formula & space group & system & theory & remark & result & experiment \\
\hline
SrPd₂In & R3̄m & - & r2SCAN meta-GGA & doubtful & mean Fermi speed 7.050 10⁵ m/s & - \\
CrS & P63/mmc & - & LAK & not the ground state; doubtful & mean Fermi speed 2.634 10⁵ m/s & - \\
Mo₂RhAl & P4/mmm & - & DFT-LDA & - & mean Fermi speed 2.757 10⁵ m/s & - \\
PTe & Cmcm & - & optB88-vdW & doubtful & mean Fermi speed 10.21 10⁵ m/s & - \\
NiAg₃ & I4/mmm & - & DFT (PBEsol) & - & mean Fermi speed 5.660 10⁵ m/s & - \\
Np & P4/nmm & under biaxial strain of +3% in the (001) plane, other dimensions fixed & DFT (PBEsol) & doubtful & mean Fermi speed 1.831 10⁵ m/s & - \\
Co₂AgNi & P4/mmm & - & SOGGA11 & doubtful & mean Fermi speed 2.042 10⁵ m/s & - \\
Co₃Al & P4/mmm & - & DFT-LDA & doubtful & mean Fermi speed 1.770 10⁵ m/s & - \\
Ta2FeCu & P4/mmm & on the lattice of Hf2FeCu & r2SCAN-L & doubtful & mean Fermi speed 2.329 10⁵ m/s & - \\
HfPd & P4/nmm & (110) biaxial strain, ε = +1.5% & DFT-LDA & doubtful & mean Fermi speed 2.431 10⁵ m/s & - \\
HfTiRuFe & P4mm & - & LAK & doubtful & mean Fermi speed 4.493 10⁵ m/s & - \\
HfNbRuNi & P4mm & - & TASK & - & mean Fermi speed 3.294 10⁵ m/s & - \\
VRh₃ & Pm3̄m & under biaxial strain of +1.6% in the (001) plane, other dimensions fixed & r2SCAN+rVV10 & - & mean Fermi speed 4.929 10⁵ m/s; elastic strain energy 13.21 meV per atom; average in-plane stress (σxx + σyy)/2 (tensile > 0) 9.598 GPa & - \\
NbPdAg & I4mm & - & r2SCAN meta-GGA & - & mean Fermi speed 1.960 10⁵ m/s & - \\
Zn₂Al & Immm & - & HSE06 hybrid DFT & doubtful & mean Fermi speed 14.46 10⁵ m/s & - \\
α-Ta₂C & P3̄m1 & strained +3.38% in shear between [11̄00] and [0001] & DFT (PBEsol) & - & mean Fermi speed 4.038 10⁵ m/s; elastic strain energy 5.889 meV per atom; shear stress 3.807 GPa & - \\
MgSn₃ & Pm3̄m & - & r2SCAN meta-GGA & doubtful & mean Fermi speed 8.476 10⁵ m/s & - \\
MnCd₂ & P4/mmm & fixed MnAl₂ cell & DFT-LDA & doubtful & mean Fermi speed 3.287 10⁵ m/s & - \\
InBi & P4/nmm & (100) biaxial strain, ε = -3.6% & MS0 & doubtful & mean Fermi speed 6.908 10⁵ m/s; elastic strain energy 14.29 meV per atom & - \\
Hf₂FeIn & P4/mmm & - & DFT (PBEsol) & doubtful & mean Fermi speed 2.271 10⁵ m/s & - \\
CaGa₂Sb & P4/mmm & - & DFT (PBEsol) & doubtful & mean Fermi speed 6.899 10⁵ m/s & - \\
CuAu-I-type MnPd & - & - & DFT-LDA & not the ground state & mean Fermi speed 4.536 10⁵ m/s; near-EF spin polarization -47.93 %; largest single-site spin moment (m_max) 3.714 Bohr magnetons & MnPd (CuAuI type, P4/mmm): ordered moment = 4.4 μB (for Mn, 298 K, neutron diffraction) \\
AgCu & P4/mmm & +2% strain along the [100] axis, no transverse cell relaxation & MN12-SX & doubtful & mean Fermi speed 14.90 10⁵ m/s & - \\
ZnIn₂ & Fm3̄m & - & DFT-LDA & doubtful & mean Fermi speed 13.59 10⁵ m/s & - \\